Computed values

- bare Ir(111), surface Ir atom (bonded to H and 9 Ir; level with the adsorbate-free surface's top heavy atom) beside reacted HCHO (split into CHO (on Ir) and H (on Ir)), coverage 0.98 per nm²: r2SCAN+rVV10 (remark: other products may be lower) bond length Ir-H 1.59 Å, shortest bond length Ir-Ir 2.68 Å, longest bond length Ir-Ir 2.78 Å